With r²SCAN on r²SCAN+rVV10 geometries, we obtain for adsorbed atomic O on MgO(111) after surface hydroxylation, with 13.1 OH/nm² in bridging positions (coverage 1.09 per nm²) (remark: at best metastable, as a reacted form is lower) a ΔVL on adsorption with respect to the adsorbate-free substrate of 1.48 eV.
With rev-vdW-DF2//r²SCAN+rVV10, we obtain for 1,3-dimethylimidazol-2-ylidene adsorbed on amorphous Si2N2O with 1.7 NH2, 3.4 OH and 3.4 NH per nm² (coverage 0.85 per nm², intact) (remark: not checked against measurements; one small patch, and a learned potential made the glass; the surface is metastable, as it has a lower form) a binding energy to the surface (negative if bound) of -1.03 eV.
With PBEsol + Landauer transport, we obtain for Mn at the (10-12)[1-210] symmetric tilt boundary in hexagonal close-packed Ru (substituting for Ru, 1.46 solute atoms per nm²) (remark: the same calculation in r2SCAN missed its lab check on pure metals' clean boundaries; what a magnetic solute adds depends strongly on the functional; the functionals differ on the solute's moment; may not be converged) a spin-up specific resistance of 1.07 fΩ m² and a specific resistance of the spin-down channel of 1.05 fΩ m².
Calculations on CH3 on H-terminated Si0.5Ge0.5(100)-(2×1), with one H per dimer atom (coverage 0.82 per nm², intact) with RPBE-D3//r²SCAN+rVV10 (remark: not checked against measurements; one random arrangement of the alloy; at best metastable, as a reacted form is lower in r2SCAN+rVV10; a bond of the surface opens) yield a binding energy to the surface (negative if bound) of -1.30 eV.